Computed values

Q: What does r2SCAN molecular dynamics give for the recoil ejection of MoF2 from the surface of F-modified Mo(110) (4.8 F nm⁻² added to the bare surface) (kick along the outward normal to the group MoF2 as a whole with ligands that it shared with its neighbours, which has 10 Mo-Mo and 4 F-Mo bonds to the surface and whose Mo lies 1.37 Å below the highest atom, 0.84 nm² cell at 0 K, one trajectory after a recoil of 10.04 eV)?
A: The ΔE_pot(t = 161.02 fs) is 8.05 eV and the ΔE_pot(t = 203.51 fs) is 8.49 eV.

Task: estimate the r2SCAN molecular dynamics result for the recoil ejection of HfF from the surface of monoclinic-phase HfO2 (-111), bare, then loaded with HF at 0.8 per square nanometre (kick along the outward normal to the group HfF as a whole with ligands that it shared with its neighbours, which has 6 Hf-O and 1 F-Hf bonds to the surface and whose Hf lies 1.71 Å below the highest atom, 1.31 nm² cell at 0 K, one trajectory after a recoil of 16.88 eV) (remark: may be off, as the trajectory didn't conserve energy well).
Answer: ΔE_pot(t = 13.3 fs) 1.82 eV, ΔE_pot(t = 26.8 fs) 4.14 eV, ΔE_pot(t = 43.3 fs) 6.57 eV, ΔE_pot(t = 62.8 fs) 8.36 eV, ΔE_pot(t = 86.8 fs) 8.83 eV and ΔE_pot(t = 119.8 fs) 10.81 eV

Q: What does r2SCAN molecular dynamics give for one impact of a neutral 5 eV H atom on rearranged form of amorphous Al2O3 with F (incident along the normal, on a line that passes 1.32 Å from F 0.7 Å above the top and 1.45 Å from Al 0.5 Å below the top, slab at 0 K, depths below the host's highest atom, negative above it) (remark: one trajectory, not a mean; a learned potential made the glass)?
A: The ΔE_pot(t = 13.6 fs) is 2.31 eV, the ΔE_pot(t = 14.8 fs) is 2.61 eV, the ΔE_pot(t = 19.1 fs) is 0.91 eV, the ΔE_pot(t = 23.7 fs) is 0.88 eV, the ΔE_pot(t = 32.5 fs) is 0.97 eV and the ΔE_pot(t = 37.2 fs) is 0.60 eV.

Task: estimate the r2SCAN molecular dynamics result for one impact of a neutral 50 eV Ar atom on Si(100)-(2×1), with one F on each dimer atom (incident along the normal, on a line that passes 1.28 Å from F 1.5 Å above the top and 1.26 Å from Si at the top, slab at 0 K, depths below the host's highest atom, negative above it) (remark: one trajectory, not a mean).
Answer: ΔE_pot(t = 330 fs) 24.40 eV, ΔE_pot(t = 372 fs) 23.92 eV and ΔE_pot(t = 540 fs) 19.58 eV

Task: estimate the r2SCAN molecular dynamics result for the recoil ejection of SiF(OH) from the surface of α-quartz SiO2(0001) with 9.7 geminal silanols per nm², then modified (added HF: 0.7 per nm²) (kick along the outward normal to the group SiF(OH) as a whole, which has 2 Si-O bonds to the surface and whose Si lies 3.17 Å below the highest atom, 1.44 nm² cell at 0 K, one trajectory after a recoil of 18.82 eV) (remark: may be off, as the trajectory didn't conserve energy well).
Answer: ΔE_pot(t = 138.2 fs) 11.60 eV, ΔE_pot(t = 175.55 fs) 12.84 eV, ΔE_pot(t = 218.84 fs) 12.61 eV, ΔE_pot(t = 251.13 fs) 12.71 eV and ΔE_pot(t = 281.71 fs) 12.75 eV

Q: What does r2SCAN molecular dynamics give for one impact of a neutral 50 eV Ar atom on β-phase Si3N4(0001) with F at 6.0 per nm² and NH at 6.0 per nm² (incident along the normal, aimed at a point 0.1 Å from the highest Si atom, on a line that passes 0.93 Å from F 1.1 Å above the top and 0.10 Å from Si 0.1 Å below the top, slab at 0 K, depths below the host's highest atom, negative above it) (remark: one trajectory, not a mean)?
A: The ΔE_pot(t = 26.1 fs) is 20.28 eV, the ΔE_pot(t = 39.7 fs) is 23.71 eV, the ΔE_pot(t = 58.6 fs) is 28.89 eV, the ΔE_pot(t = 76.5 fs) is 27.54 eV, the ΔE_pot(t = 93.5 fs) is 25.58 eV and the ΔE_pot(t = 110.2 fs) is 21.59 eV.